Calculated properties

ordered Ba0.2Sr0.8O [No. 12], (201)-oriented surface by r2SCAN meta-GGA -> γ_surf 0.7 J/m²